First-principles data

formula & space group & method & remark & excess enthalpy over a mechanical mixture of I4̄2m AgCuAl₂S₄ and I4̄2m AgCuSc₂S₄ [meV atom⁻¹] \\
\hline
AgCuScAlS₄ & I4̄ & B1WC & doubtful: it includes the strain energy of another functional's geometry & -5.582 \\